Within r2SCAN meta-GGA, Zr<sub>3</sub>GeO<sub>8</sub> in I-42m is found to have a modulus of rigidity of 64.1 GPa and a Young's modulus of elasticity of 175 GPa.